First-principles data

At the rev-vdW-DF2 level, rhombohedral BaIn2O4 [R-3m] (+3.6% shear, axes [1-100] and [11-20]) shows a strain-induced change in total energy of 1.182 meV/atom and a τ of 0.607 GPa.
At the r2SCAN meta-GGA level, trigonal LaAg3Sb2 [P-3m1] (+3.38% shear, axes [1-100] and [11-20]) shows a strain-induced change in total energy of 3.494 meV/atom and a τ of 1.384 GPa.
At the rev-vdW-DF2 level, monoclinic CoI3 [C2/m] (+0.8% axial strain in the [010] direction) shows a strain-induced change in total energy of 0.309 meV/atom and a σ (uniaxial, tension positive) of 0.430 GPa.
According to PET-OMAD-S (machine-learned potential), tetragonal TiAl2 [I41/amd] (biaxial ε∥ = +1%, (001) plane) has a strain-induced change in total energy of 1.980 meV/atom and a mean in-plane stress (negative in compression) of 2.018 GPa.
According to DFT (PBEsol), zinc-blende GaN [F-43m] (-2.4% axial strain in the [110] direction) has a strain-induced change in total energy of 6.421 meV/atom and a σ (uniaxial, tension positive) of -6.979 GPa.
At the r2SCAN meta-GGA level, orthorhombic TiTa2Ge6 [C222] (+2.4% axial strain in the [001] direction) (remark: doubtful) shows a strain-induced change in total energy of 9.370 meV/atom.
At the MACE-MPA-0 (machine-learned potential) level, rock-salt GaTe [Fm-3m] (-0.75% axial strain in the [001] direction) shows a strain-induced change in total energy of 0.350 meV/atom and a σ (uniaxial, tension positive) of -0.584 GPa.
According to DFT (PBEsol), monoclinic ordered Sr0.5Ca0.5PdAl2Si [C2] (biaxial ε∥ = -1.2%, (100) plane) (remark: doubtful) has a strain-induced change in total energy of 2.628 meV/atom.